Simulation summary

α-quartz SiO2 [P3221], N on O's site next to interstitial F, charge +1, spin 1/2, about C1 symmetry, nucleus: N with 1 F at 1.33 Å and 2 Si at 1.84 to 1.85 Å, part of the defect and with the most spin | DD-PBE0 on HSE06 geometries (remark: the sign means little, as η is near 1) | ¹⁴N quadrupole coupling constant e²qQ/h 6.02 MHz
Si2N2O [Cmc21], Zn on Si's site, charge -1, spin 1/2, about C1 symmetry, nucleus: N with 3 Si at 1.72 to 1.73 Å, 2.72 Å from the atom with the most spin | r2SCAN on HSE06 geometries | ¹⁴N quadrupole coupling constant e²qQ/h -1.67 MHz | atomic spin population (Voronoi partitioning) 0.063 electrons
beta-trisilicon tetranitride, P-on-N substitution, charge +1, spin 1/2, on the N site with 3 Si at a mean 1.73 Å, about C3h symmetry, nucleus: N with 3 Si at 1.73 Å, 5.77 Å from the atom with the most spin, mean of 2 alike | r2SCAN on HSE06 geometries (remark: this charge is never the stable one) | ¹⁴N quadrupole coupling constant e²qQ/h -2.18 MHz | atomic spin population (Voronoi partitioning) 0.007 electrons
monoclinic hafnium(IV) oxide, Si-N pair (Si_Hf–N_O), charge +2, spin 1/2, on the O site with 3 Hf at a mean 2.08 Å, about C1 symmetry, nucleus: N with 1 O at 1.36 Å, 1 Si at 1.82 Å and 1 Hf at 2.22 Å, part of the defect and with the most spin | DD-PBE0 on HSE06 geometries (remark: the sign means little, as η is near 1) | ¹⁴N quadrupole coupling constant e²qQ/h -5.12 MHz